DFT results

ordered Zr$_{0.5}$Ti$_{0.5}$Se$_{2}$ (#10), $\mathrm{Re_{Ti}}$ defect, 1 in every 4 substituted
functional: optB88-vdW
remark: doubtful: it includes the strain energy of another functional's geometry
substitution energy: 3.97 eV

Cs2GeSe4 (C2/m), Ba substituting for Cs (site 2 of 2), 1 in 12
functional: HSE06 hybrid DFT
substitution energy: -0.38 eV